At the PET-OMat-S (machine-learned potential) level, tetragonal CoLuMnSi2 (I-4m2) shows an atomic volume of 14.8 Å3/atom.

According to DFT-PBEsol, trigonal AsIn2Sb (P3m1) has an atomic volume of 31.1 Å3/atom.

According to PBE+D3(BJ), monoclinic Ga4SSe2Te (P2/m) has an atomic volume of 25.3 Å3/atom.

According to SevenNet-0 (machine-learned potential), rhombohedral HfO6Pb2Zr (R3m) has an atomic volume of 15.0 Å3/atom.

At the DFT-PBEsol level, orthorhombic GaNi2Sb (Pmn2_1) shows an atomic volume of 14.7 Å3/atom.

According to PET-MAD-S 1.6 (machine-learned potential), monoclinic Al4As2GaSb3 (Cm) has an atomic volume of 26.7 Å3/atom.

According to EAM (force field), monoclinic Al3Co2 (C2/m) has an atomic volume of 14.3 Å3/atom.

At the DFT-PBE level, cubic Be3Mn4OsTi8 (Pm-3m) shows an atomic volume of 13.4 Å3/atom.

At the SCAN level, monoclinic GeO4Ti (P2_1/c) shows an atomic volume of 9.9 Å3/atom.

According to rigid-ion Morse (force field), tetragonal GeO4Sn (I4_1md) has an atomic volume of 10.7 Å3/atom.

According to DFT (LDA), rhombohedral AlGa4P5 (R3m) has an atomic volume of 19.7 Å3/atom.

At the PET-OMat-S (machine-learned potential) level, trigonal AlGaN2 (P3m1) shows an atomic volume of 11.2 Å3/atom.